When a neutral V_P center (site 2 of 3) in Al₅InP₃As₃ (space group P3m1, trigonal) (cell size N_atoms = 36) is calculated with HSE06, the density of states within about 0.4 eV of the Fermi level is 0.158 states/eV per atom.

When a Se_Te center in 1T-HfTe₂ (substituted fraction x = 1/18) is calculated with r²SCAN+SOC, the density of states within about 0.4 eV of the Fermi level is 0.218 states/eV per atom.

We ran r²SCAN on AgPdCaBa (space group C2, monoclinic) and found that its elastic Debye temperature is 180.2 K.

We ran HSE06 on a neutral V_O center in ZnSc₃O (space group P6₃/m, hexagonal) (30-atom supercell, referenced to the pure elements) (remark: doubtful: it includes the strain energy of another functional's geometry) and found that its defect formation energy is 6.04 eV.

When Sn₆PtSr₂ (space group P3̄m1, trigonal) is calculated with r²SCAN, the lattice constant a is 6.808 Å, the lattice constant c is 6.050 Å, the density is 7.403 g/cm³, the mean distance to the nearest neighbour is 2.913 Å and the shortest distance between two atoms is 2.758 Å.

We ran GGA-PBEsol on Mg₆Ba₆AsP₅H₆ (space group P31m, trigonal) and found that its energy of formation is -0.84 eV per atom.

We ran HSE06 on LaPO₄ (space group P6₂22, hexagonal) and found that its lattice constant a is 7.229 Å and its lattice constant c is 6.452 Å. In the lab, it shows a = 7.1, c = 6.48 Å (hexagonal).

When the (110) surface of Fe2NiAs (space group I-4) (12.9 Å film) is calculated with optB88-vdW, the work function is 4.46 eV.

When SrCaGe (space group P4/nmm) is calculated with SevenNet-l3i5 (machine-learned potential), the shear modulus (Hill average) is 12.16 GPa, the Young's modulus (Hill average) is 32.29 GPa, the elastic constant C11 is 52.16 GPa, the elastic constant C12 is 11.77 GPa, the elastic constant C13 is 25.53 GPa and the elastic constant C33 is 54.13 GPa.

When Ag substituting for In (8-fold site) in IrIn3 (space group P42/mnm) (1 in 24) is calculated with r²SCAN+SOC (remark: doubtful: it includes the strain energy of another functional's geometry), the substitution energy is 0.00 eV.

We ran HSE06 on the (101) surface of YCoSb2 (space group P4/nmm) (7.8 Å film) and found that its calculated band gap is 0.00 eV.

We ran r²SCAN on an I_Te center in Y₈GeTe₃Se₃ (space group R3̄m, rhombohedral) (substituted fraction x = 1/6) and found that its density of states within about 0.4 eV of the Fermi level is 0.427 states/eV per atom.

When a neutral Fe_Cr center in Cr₂FeKO₈ (space group C2/m, monoclinic) (cell size N_atoms = 36) is calculated with r²SCAN+rVV10 (remark: not the ground state), the calculated widest gap near the Fermi level is 0.827 eV and the calculated gap between filled and empty levels is 0.827 eV.

When an Al_Ni center in NiRhLaP₂ (space group Cmme, orthorhombic) (substituted fraction x = 1/6) is calculated with HSE06, the density of states within about 0.4 eV of the Fermi level is 0.430 states/eV per atom.

We ran GGA-PBEsol on the (001) surface of MoNbSi (space group Pnma, orthorhombic) (d_slab = 8.0 Å) and found that its work function is 4.53 eV.

We ran GGA-PBEsol on the (112̄0) surface of MnSc₂MgO₆ (space group R3̄, rhombohedral) (d_slab = 5.3 Å) and found that its surface energy is 1.28 J/m².